HSE06 predicts that Cu diffusing interstitially in GaSb (gallium antimonide) (path: the lowest for long-range travel, charge +1) (remark: not checked against measurements) has a migration barrier of 0.13 eV.